monoclinic Mo1 S3 Se1 V1 (Cm) by rVV10 => average volume per atom 18.9 Å3/atom
orthorhombic Au3 Cu1 In1 (001) (Pmmn), 15.6 Å thick film by DFT-r2SCAN => mean nearest-neighbor separation 2.687 Å, film thickness (nucleus to nucleus) 14.72 Å, closest atom–atom distance 2.595 Å
YAG (Y3Al5O12), Hf-on-Y substitution (Hf_Y), sublattice concentration 1/12 by DFT-PBEsol (remark: doubtful: two programs disagree under PBEsol) => substitutional energy 2.53 eV
monoclinic Cd5 Mg3 S6 Se2 (Cm), neutral interstitial Li atom (Li_i), supercell size: 32 atoms, reference: pure elements by DFT (LDA) (remark: doubtful: it includes the strain energy of another functional's geometry) => formation enthalpy -0.10 eV
tetragonal Co1 P1 Rh1 (P4/nmm), neutral P-on-Co antisite defect (P_Co), supercell size: 24 atoms, reference: pure elements by DFT-r2SCAN => formation enthalpy 2.55 eV
TiV2Ir (F-43m), neutral Ti-on-V antisite (next to 4 Ti and 4 V), 32-atom cell, from the pure elements by vdW-DF2 (remark: doubtful: it includes the strain energy of another functional's geometry) => formation enthalpy 0.32 eV
CaZn2GaAl (I-4m2), In substituting for Zn, 1 in 10 by MACE-MPA-0 (machine-learned potential) => substitutional energy 0.31 eV
monoclinic Hf4 S1 Se3 Te4 (Pm), neutral vacancy on the Se sublattice (V_Se) (site 2 of 3), 24-atom simulation cell by rVV10 => mean outward relaxation of the nearest neighbours around the defect 0.038 Å, maximum host-atom displacement 0.074 Å